First-principles data

At the HISS level, O vacancy near the amorphous ZrO2/amorphous Al2O3 interface (depth 5.6 Å from interface 2 into amorphous ZrO2, site bonded to 3 Zr, E_F at VBM(a-ZrO2), relative to gas-phase O2 molecules) (remark: one site in one model; a nearby site is lower; a lower state of another sort isn't counted; the defect moves or rebonds away from this site; includes a wider rearrangement of the stack; not converged with the cell's size; a lower structure may be missing; not checked against measurements) shows a formation energy (charge +2) of -1.47 eV.
At the r2SCAN level, O vacancy near the amorphous SiO2/amorphous InGaZnO4 interface (a-InGaZnO4 side, 0.7 Å from interface 2, local coordination 1 In + 1 Si + 1 Zn, Fermi level at the valence band maximum of a-InGaZnO4, O2 molecule reference) (remark: one site in one model; a lower structure may be missing; not checked against measurements) shows a formation energy (charge +2) of 0.46 eV.
At the HSE06 (relaxed in HSE06) level, the O-site N dopant in amorphous InGaZnO (In/Ga/Zn = 2/1/2) (parent site O, CN = 4: Zn 1.96 Å, In 2.10 Å, In 2.18 Å, In 2.33 Å, Fermi level: CBM, references: ½N2, ½O2) (remark: a learned potential made the glass; not checked against measurements, and a related check on crystals missed; one site in one model; may include the glass's own relaxation; includes a lasting rearrangement of the glass) shows a formation energy (charge +1) of 4.83 eV.
According to r²SCAN+rVV10//rev-vdW-DF2, Rh(CH3C(O)CHC(CH2)O)(acac)2 adsorbed on Rh(111) precovered with 15.9 Si per nm² (1.57 nm² cell, acac: acetylacetonate) (remark: the same calculation in rev-vdW-DF2 missed its lab check on clean surfaces; the slab's lower magnetic state isn't used) has a formation energy (against Rh(s), CH4(g), H2O(g) and H2(g)) of 15.51 eV.
According to r²SCAN+rVV10//rev-vdW-DF2, Al(N(CH3)2)(acac) adsorbed on Al/Co-terminated CoAl(110) (acac: acetylacetonate) (remark: the same calculation in rev-vdW-DF2 missed its lab check; the slab's lower magnetic state isn't used) has a formation energy (against Al(s), CH4(g), H2O(g), NH3(g) and H2(g)) of 3.53 eV.
According to rev-vdW-DF2, ring-closed C(CH2CH3)(SiI2)CHCHCHCH adsorbed on the silicon-terminated (111) face of NiSi2 (remark: this method missed its lab check) has a formation energy (against CH4(g), SiH4(g), HI(g) and H2(g)) of 4.09 eV.
At the RPBE//rev-vdW-DF2 level, cyclo[CH2CHCHCHCHCH] adsorbed on Si-terminated tetragonal MoSi2(112) (remark: the same calculation in rev-vdW-DF2 missed its lab check) shows a formation energy (against CH4(g) and H2(g)) of 7.03 eV.
According to HISS, substitutional N at the O site in amorphous InGaZnO4 quenched at 270 K/ps (O site originally coordinated by Zn (1.93 Å) and two In (2.06, 2.13 Å), E_F at the CBM, referenced to ½N2 and ½O2) (remark: a learned potential made the glass; not checked against measurements, and a related check on crystals missed; one site in one model) has a formation energy (charge -1) of 4.68 eV.
According to HISS, amorphous indium zinc oxide (1:2 In:Zn) with one O replaced by N (averaged over sites, E_F = CBM, ½N2 and ½O2 references) (remark: a learned potential made the glass; not checked against measurements, and a related check on crystals missed) has a formation energy (charge +1) of 5.68 eV and a formation energy (charge -1) of 3.88 eV.
According to RPBE//rev-vdW-DF2, CH3N(ads) on Mo(111) (remark: the same calculation in rev-vdW-DF2 missed its lab check) has a formation energy (against CH4(g), NH3(g) and H2(g)) of 0.89 eV.
According to RPBE//rev-vdW-DF2, PH2 on the Al/Ni-terminated (110) surface of NiAl (remark: the same calculation in rev-vdW-DF2 missed its lab check) has a formation energy (against PH3(g) and H2(g)) of -0.47 eV.
At the HISS level, O_i near the interfaces of HfO2 with a SiO2 interlayer on Si(001) (3.5 Å into the Si from interface 1, the upper (001) face of Si against SiO2, bonded to 2 Si at charge 0, Fermi level at the VBM of Si, against O2 molecules) (remark: one site in one model; not converged with the cell's size; not checked against measurements) shows a formation energy (charge 0) of -3.25 eV.
According to optB88-vdW//rev-vdW-DF2, Al(CH3)Cl adsorbed on Al-terminated γ-TiAl(110) (remark: the same calculation in rev-vdW-DF2 missed its lab check) has a formation energy (against Al(s), CH4(g), HCl(g) and H2(g)) of -1.90 eV.
At the r2SCAN level, N on O's site in amorphous In-Ga-Zn oxide (In:Ga:Zn = 4:1:1) (at an O site originally bonded to In at 2.14 Å, In at 2.18 Å, In at 2.24 Å, In at 2.40 Å, Fermi level at the conduction band minimum, against ½N2 and ½O2) (remark: a learned potential made the glass; not checked against measurements, and a related check on crystals missed; one site in one model) shows a formation energy (charge +1) of 5.40 eV and a formation energy (charge -1) of 4.44 eV.
According to r²SCAN+rVV10//rev-vdW-DF2, COOH(ads) on NbSi2(10-12) with Si termination (remark: the same calculation in rev-vdW-DF2 missed its lab check) has a formation energy (against H2O(g), CH4(g) and H2(g)) of 1.41 eV.
At the RPBE//rev-vdW-DF2 level, NH adsorbed on a (111) iridium surface already carrying 7.8 NH per square nanometer (1.03 nm² of surface per periodic cell) (remark: the same calculation in rev-vdW-DF2 missed its lab check on clean surfaces) shows a formation energy (against NH3(g) and H2(g)) of 1.70 eV and a change in adsorption energy from the clean surface (positive if weaker) of 1.40 eV.
According to RPBE//rev-vdW-DF2, c-C(O)CCHCHCH/Cu(111) (remark: the same calculation in rev-vdW-DF2 missed its lab check) has a formation energy (against H2O(g), CH4(g) and H2(g)) of 9.44 eV.
At the RPBE//rev-vdW-DF2 level, Ti(N(CH3)2)2CpN adsorbed on N/Ti-terminated TiN(100) (remark: the same calculation in rev-vdW-DF2 missed its lab check) shows a formation energy (against Ti(s), CH4(g), NH3(g) and H2(g)) of 10.60 eV.
According to rev-vdW-DF2, atomic O adsorbed on Ru(0001) precovered with 2.0 tmm per nm² (1.02 nm² cell, tmm: trimethylenemethane) (remark: this method missed its lab check on clean surfaces) has a formation energy (against H2O(g) and H2(g)) of -0.56 eV and a change in adsorption energy from the clean surface (positive if weaker) of 0.08 eV.
According to r2SCAN, O interstitial defect in amorphous Ga2O3 (Fermi level at the CBM, chemical potential set by ½O2, site forming a peroxide-type O–O dimer in the 0 charge state, with Ga neighbors at 1.88 and 2.15 Å from one atom and 1.98 and 2.08 Å from the other) (remark: a learned potential made the glass; not checked against measurements, and a related check on crystals missed; one site in one model) has a formation energy (charge 0) of 0.83 eV and a formation energy (charge -2) of -2.12 eV.
According to DD-PBE0, N on O's site in amorphous In-Ga-Zn oxide (In:Ga:Zn = 1:4:1) (at an O site originally bonded to Ga at 1.83 Å, Ga at 1.87 Å, Ga at 1.97 Å, Fermi level at the conduction band minimum, against ½N2 and ½O2) (remark: a learned potential made the glass; not checked against measurements, and a related check on crystals missed; a single hole may be bound too weakly; one site in one model) has a formation energy (charge 0) of 4.93 eV.
According to RPBE//rev-vdW-DF2, adsorbed Al(N(CH3)2)3Br on the Al–Sc-terminated (111) surface of Al3Sc (remark: the same calculation in rev-vdW-DF2 missed its lab check) has a formation energy (against Al(s), HBr(g), CH4(g), NH3(g) and H2(g)) of 5.14 eV.
At the RPBE//rev-vdW-DF2 level, TiCl2 adsorbed on Si-terminated TiSi(210) (axes b < c < a) (remark: the same calculation in rev-vdW-DF2 missed its lab check) shows a formation energy (against Ti(s), HCl(g) and H2(g)) of -3.22 eV.
According to r2SCAN, O_i in the interfacial region of Si4O5N2 on Si(001) (8.1 Å into the Si from interface 1, bonded to 2 Si at charge 0, Fermi level at the VBM of Si, against O2 molecules) (remark: one site in one model; not checked against measurements) has a formation energy (charge 0) of -2.83 eV.
At the r2SCAN level, O_i in a-In-Zn-O (In:Zn = 5:1) (at a site where it rests at charge 0 as a peroxide ion, with O bonded to In at 2.24 Å, In at 2.26 Å, In at 2.48 Å, and O bonded to Zn at 1.99 Å, In at 2.16 Å, In at 2.47 Å, Fermi level at the conduction band minimum, against ½O2) (remark: a learned potential made the glass; not checked against measurements, and a related check on crystals missed; a single hole may be bound too weakly; one site in one model; a lower form of another sort isn't counted) shows a formation energy (charge -1) of 0.13 eV.
According to r²SCAN+rVV10//rev-vdW-DF2, ring-closed CH(SiH)CHCHCHCH adsorbed on the silicon-terminated (10-12) face of TaSi2 (remark: the same calculation in rev-vdW-DF2 missed its lab check) has a formation energy (against SiH4(g), CH4(g) and H2(g)) of 5.07 eV.
According to HSE06 (relaxed in HSE06), one added water molecule (whole or as two hydroxyls) in amorphous In-Ga-Zn oxide (In:Ga:Zn = 3:1:1) (at a site beside a void where it rests at charge 0 as two hydroxyls, with O bonded to In at 2.20 Å, In at 2.21 Å, In at 2.42 Å, and O bonded to Ga at 1.88 Å, In at 2.16 Å, Fermi level at the conduction band minimum, against water vapour) (remark: a learned potential made the glass; not checked against measurements, and a related check on crystals missed; without dispersion; one site in one model) has a formation energy (charge 0) of -1.02 eV.
According to r2SCAN, the O-site F dopant in amorphous InGaZnO (In/Ga/Zn = 2/3/1) (averaged over sites, E_F = CBM, ½F2 and ½O2 references) (remark: a learned potential made the glass; not checked against measurements) has a formation energy (charge +1) of -0.85 eV.
According to HISS, molecular O2 trapped interstitially in an amorphous In/Ga/Zn oxide, In:Ga:Zn = 1:1:2 (E_F = E_CBM, with respect to O2(g), site bordering a void, geometry at charge 0: spin-triplet O2, both O atoms without metal bonds) (remark: a learned potential made the glass; not checked against measurements, and a related check on crystals missed; without dispersion; one site in one model) has a formation energy (charge 0) of 0.37 eV, a formation energy (charge -1) of -0.33 eV and a formation energy (charge -2) of -1.16 eV.
At the rev-vdW-DF2 level, SiI2OC(CH3)(CHC(CH3)(O)) adsorbed on Ru/Si-terminated CsCl-type RuSi(110) (remark: this method missed its lab check) shows a formation energy (against CH4(g), H2O(g), SiH4(g), HI(g) and H2(g)) of 0.95 eV.
At the RPBE//rev-vdW-DF2 level, Mo(NH3)F(ads) on β-Mo2N(001) (Mo/N-term.) (remark: the same calculation in rev-vdW-DF2 missed its lab check) shows a formation energy (against Mo(s), HF(g), NH3(g) and H2(g)) of -0.23 eV.
According to HSE06, O_i in a-In-Zn-O (In:Zn = 1:1) (at a site where it rests at charge 0 as a peroxide ion, with O bonded to Zn at 2.08 Å, In at 2.18 Å, and O bonded to Zn at 1.96 Å, In at 2.19 Å, Zn at 2.36 Å, Fermi level at the conduction band minimum, against ½O2) (remark: a learned potential made the glass; not checked against measurements, and a related check on crystals missed; a single hole may be bound too weakly; one site in one model) has a formation energy (charge -1) of 0.81 eV.